Formula & Symmetry & Case & Theory & Result \\
\hline
Cu$_3$AsSe$_4$ & I-42m & point defect W$_{As}$, 1 in 4 & PET-MAD-S 1.6 (machine-learned potential) & energy of substitution -0.22 eV \\
RuIrCu$_6$Al$_8$ & Cmmm & point defect Ni$_{Cu}$ (next to 8 Al and 6 Cu), 16.7% Ni & PW91 & average DOS within approximately ±0.4 eV of the Fermi level 0.225 states/eV per atom \\